Computed values

* CoNiSi₄ [#166], (11-20) face, 7.5 Å thick film: DFT (LDA) nearest-neighbor distance averaged over all atoms 2.278 Å, film thickness t from the outermost nuclear positions 5.687 Å, smallest interatomic separation 2.246 Å
* BaZrO2 [R3m], (11-20) surface, 3.7 Å film: DFT-PBE nearest-neighbor distance averaged over all atoms 2.209 Å, film thickness t from the outermost nuclear positions 2.489 Å, smallest interatomic separation 2.074 Å
* NiAs-type chromium monoantimonide [#194], (11-20) face, 6.0 Å thick film: DFT-PBE nearest-neighbor distance averaged over all atoms 2.697 Å, film thickness t from the outermost nuclear positions 4.007 Å, smallest interatomic separation 2.691 Å
* Ta₃Zr₂ [#166], (0001) face, 9.8 Å thick film: DFT-PBEsol nearest-neighbor distance averaged over all atoms 2.716 Å, film thickness t from the outermost nuclear positions 8.614 Å, smallest interatomic separation 2.656 Å
* In3Al2P3As2 [Cm], (010) surface, 6.1 Å film: DFT-PBEsol nearest-neighbor distance averaged over all atoms 2.430 Å, film thickness t from the outermost nuclear positions 4.788 Å, smallest interatomic separation 2.331 Å
* lanthanum orthoantimonate [#60], (100) face, 8.1 Å thick film: DFT-PBEsol nearest-neighbor distance averaged over all atoms 2.022 Å, film thickness t from the outermost nuclear positions 7.575 Å, smallest interatomic separation 1.937 Å
* CdSc₃ [#194], (0001) face, 13.0 Å thick film: DFT-PBE nearest-neighbor distance averaged over all atoms 3.139 Å, film thickness t from the outermost nuclear positions 10.44 Å, smallest interatomic separation 3.095 Å
* ordered Hf₀.₅Ti₀.₅Si₂ [#38], (010) face, 7.2 Å thick film: DFT-PBEsol nearest-neighbor distance averaged over all atoms 2.486 Å, film thickness t from the outermost nuclear positions 5.952 Å, smallest interatomic separation 2.374 Å